When cubic perovskite KCoF3 is calculated with PBE+U (remark: in its own antiferromagnetic order), the total magnetic moment per atom is 0.00 μB/atom.
We ran r2SCAN0 on B2 YRh (space group #221) and found that its total magnetic moment per atom is 0.07 μB/atom.